Computed values

With HSE06, we obtain for a Te_O center in B4 ZnO (charge +1, spin 1/2, about C1 symmetry, nucleus: O with 4 Zn at 1.94 to 1.99 Å, 3.25 Å from the atom with the most spin) an integrated p spin density inside the atomic PAW sphere of 0.034 electrons.
Calculations on Ge on Si's site next to Sn on Si's site in α-quartz SiO2 (P3221) (charge -1, spin 1/2, about C1 symmetry, nucleus: O with 1 Si at 1.59 Å and 1 Sn at 1.97 Å, 1.97 Å from the atom with the most spin) with HSE06 (remark: a lower, rearranged state exists) yield an integrated p spin density inside the atomic PAW sphere of 0.025 electrons.
With HSE06, we obtain for the (N_O–C_O) defect complex in monoclinic ZrO₂ (charge 0, spin 1/2, on the O site with 4 Zr at a mean 2.21 Å and the O site with 3 Zr at a mean 2.09 Å, about C1 symmetry, nucleus: O with 3 Zr at 2.06 to 2.14 Å, 4.95 Å from the atom with the most spin) (remark: this charge is never the stable one) an integrated p spin density inside the atomic PAW sphere of 0.007 electrons.
Calculations on the (V_Zr–W_Hf) defect complex in ordered Hf₀.₅Zr₀.₅O₂ (No. 7) (polar orthorhombic phase, Hf and Zr in alternate (001) planes, charge -1, spin 1/2, about C1 symmetry, nucleus: O with 2 Hf at 2.16 to 2.29 Å, 2 Zr at 2.18 to 2.27 Å and 1 O at 2.22 Å, 2.22 Å from the atom with the most spin) with HSE06 (remark: this charge is never the stable one) yield an integrated p spin density inside the atomic PAW sphere of 0.141 electrons.
Calculations on Zr on Hf's site in HfO2 (Pca21) (charge -1, spin 1/2, about C1 symmetry, nucleus: O with 3 Hf at 2.03 to 2.16 Å, 3.54 Å from the atom with the most spin) with HSE06 (remark: the electron may be partly the host's own) yield an integrated p spin density inside the atomic PAW sphere of 0.016 electrons.
Calculations on the (Ge_Y–Al_Y) defect complex in cubic Y₂O₃ (No. 206) (charge 0, spin 1/2, on the Y site with 6 O at a mean 2.28 Å and the Y site with 6 O at a mean 2.28 Å, about C1 symmetry, nucleus: O with 3 Y at 2.17 to 2.25 Å, 2.58 Å from the atom with the most spin) with HSE06 (remark: this charge is never the stable one) yield an integrated p spin density inside the atomic PAW sphere of 0.050 electrons.
With HSE06, we obtain for the (Ca_Al–C_Al) defect complex in sapphire (Al₂O₃) (charge -1, spin 1/2, about C1 symmetry, nucleus: O with 1 C at 1.43 Å and 3 Al at 1.91 to 2.11 Å, 1.43 Å from the atom with the most spin) an integrated p spin density inside the atomic PAW sphere of 0.032 electrons.
Calculations on Li on Ga's site next to interstitial Li in wurtzite GaN (P63mc) (charge 0, spin 1/2, about Cs symmetry, nucleus: N with 4 Ga at 1.93 to 1.95 Å, 2.98 Å from the atom with the most spin, mean of 2 alike) with HSE06 yield an integrated p spin density inside the atomic PAW sphere of 0.042 electrons.
Calculations on Li on Mg's site in MgO (Fm-3m) (charge 0, spin 1/2, about C4v symmetry, nucleus: O with 5 Mg at 2.06 to 2.09 Å and 1 Li at 2.15 Å, 3.0 Å from the atom with the most spin, mean of 4 alike) with HSE06 (remark: HSE06, which gave the structure, may spread the hole too far) yield an integrated p spin density inside the atomic PAW sphere of 0.036 electrons.
Calculations on the (In_Ga–Fe_Ga) defect complex in β-Ga₂O₃ (No. 12) (charge 0, spin 5/2, on the Ga site with 6 O at a mean 2.00 Å and the Ga site with 6 O at a mean 2.00 Å, about C1 symmetry, nucleus: O with 3 Ga at 1.86 to 2.07 Å and 1 Fe at 2.10 Å, 2.1 Å from the atom with the most spin) with HSE06 yield an integrated p spin density inside the atomic PAW sphere of 0.057 electrons.
With HSE06, we obtain for a W_Ge center in rutile GeO₂ (charge +1, spin 1/2, about D2h symmetry, nucleus: O with 3 Ge at 1.87 to 1.92 Å, 3.46 Å from the atom with the most spin, mean of 4 alike) an integrated p spin density inside the atomic PAW sphere of 0.005 electrons.
With HSE06, we obtain for Be on B's site next to Be on B's site in h-BN (P63/mmc) (at the measured lattice, charge +1, spin 3/2, about C1 symmetry, nucleus: Be with 4 N at 1.62 to 1.95 Å, part of the defect, 1.62 Å from the atom with the most spin) an integrated p spin density inside the atomic PAW sphere of -0.010 electrons.
Calculations on the (Hᵢ–Y_Al) defect complex in w-AlN (charge 0, spin 1/2, about Cs symmetry, nucleus: N with 3 Al at 1.87 Å and 1 Y at 2.22 Å, 2.28 Å from the atom with the most spin) with HSE06 (remark: this charge is never the stable one) yield an integrated p spin density inside the atomic PAW sphere of 0.029 electrons.
With HSE06, we obtain for an Y_Ti center in rutile (TiO₂) (charge 0, spin 1/2, about C1 symmetry, nucleus: O with 3 Ti at 2.11 to 2.17 Å, with the most spin) an integrated p spin density inside the atomic PAW sphere of 0.707 electrons.
With HSE06, we obtain for the (Hf_Si–C_Si) defect complex in beta-Si₃N₄ (charge +1, spin 1/2, about C1 symmetry, nucleus: N with 2 Si at 1.73 Å, with the most spin) an integrated p spin density inside the atomic PAW sphere of 0.497 electrons.
With HSE06, we obtain for the (N_O–B_Si) defect complex in sinoite (Si₂N₂O) (charge 0, spin 1, about C1 symmetry, nucleus: N with 1 B at 1.59 Å and 1 Si at 1.80 Å, part of the defect and with the most spin) an integrated p spin density inside the atomic PAW sphere of 1.063 electrons.
Calculations on the (P_Si–B_Si) defect complex in hafnon (HfSiO₄) (charge +1, spin 1/2, about Cs symmetry, nucleus: O with 1 B at 1.46 Å and 2 Hf at 2.15 to 2.20 Å, 2.5 Å from the atom with the most spin, mean of 2 alike) with HSE06 yield an integrated p spin density inside the atomic PAW sphere of 0.038 electrons.
Calculations on the (Hᵢ–Ge_La) defect complex in hexagonal La₂O₃ (charge +1, spin 1/2, about Cs symmetry, nucleus: O with 1 H at 0.98 Å and 5 La at 2.58 to 2.85 Å, 3.28 Å from the atom with the most spin) with HSE06 (remark: this charge is never the stable one) yield an integrated p spin density inside the atomic PAW sphere of 0.016 electrons.